Calculated properties

HSE06 hybrid DFT predicts that the (010) surface plane of monoclinic Y2Ba2O5 [C2/m] (Y2Ba2O5 termination above Y2Ba2O5, from the bulk band edges) has an electron affinity of 0.0 eV.
r2SCAN meta-GGA gives the (100) surface plane of tetragonal CrGaPtO6 [P42nm] (3 O termination above PtGaCr) a local magnetic moment of the topmost Cr atoms of 0.08 μB.
r2SCAN meta-GGA gives the (100) surface plane of orthorhombic CoErSi [Pnma] (Si termination above Co) a vacuum work function of 4.7 eV.
HSE06 hybrid DFT gives the (100) surface plane of monoclinic C6H6Cl2FeN2S2 [C2/c] (H termination above C, from the bulk band edges) an electron affinity of 1.1 eV.